Calculated properties

cubic Ga4 N3 P1 (P-43m) by r2SCAN meta-GGA → calculated Vickers hardness (empirical relation) 13.44 GPa, aggregate compressional wave velocity V$_P$ 7.052 km s⁻¹, polycrystalline shear wave velocity 4.036 km s⁻¹, θ$_D$ from elastic constants 562.5 K
tetragonal ordered Mg$_{0.5}$Cd$_{0.5}$Te (I-42d) by DFT (PBEsol) → lowest optical phonon frequency at Γ (imaginary shown as negative) 39.39 cm⁻¹, average high-frequency dielectric constant 6.907, long-wavelength index of refraction (isotropic average) 2.628
PbSnSTe (Pmm2), +0.5% biaxial strain in the (001) plane by DFT-LDA → lattice parameter a 4.282 angstrom, b lattice parameter 6.099 angstrom, c-axis length 4.490 angstrom, D$_{calc}$ 6.876 g/cm3, mean nearest-neighbour (NN) spacing 2.894 angstrom, min. S–1NN distance 2.724 angstrom
monoclinic Se2 Si1 (C2) by PBE+D3 → hole eff. mass (directional harmonic avg.) 1.001 m_e